First-principles data

Formula & Symmetry & Case & Functional & Remark & Result \\
\hline
trigonal MgRh₃In₂ & P3̄m1 & - & GGA-PBEsol & - & formation energy from the elements -0.52 eV atom⁻¹ \\
triclinic Mg₆SO₃Se₂ & P1 & at p = 6 GPa & B3PW91 & - & calculated band-gap energy 4.46 eV \\
monoclinic AlB₂N₃ & Cm & uniaxial strain ∥ [100]: -1% & rev-vdW-DF2 & - & calculated band-gap energy 2.72 eV \\
HfZr2Al & P4/mmm & - & SevenNet-l3i5 (machine-learned potential) & - & formation energy from the elements -0.28 eV atom⁻¹ \\
tetragonal ZrPbO₄ & I4̄m2 & - & r²SCAN & - & average electron effective mass 0.54 mₑ \\
infinite-layer LaNiO₂ & - & -2.4% biaxial (001) strain at constant perpendicular cell length & PET-OMat-S (machine-learned potential) & without LO-TO splitting & highest-frequency Γ mode without LO–TO splitting 602 cm⁻¹ \\
orthorhombic BaSrAg₄Ge₂Si₂ & Amm2 & +4.5% biaxial (001) strain at constant perpendicular cell length & GGA-PBEsol & - & min. optical phonon freq. at Γ (imag. as negative) 37.68 cm⁻¹ \\
tetragonal Nb₈Te₃Se & I4mm & - & HISS & - & near-Fermi-level density of states (DOS, window half-width ≈ 0.4 eV) 0.485 states/eV per atom \\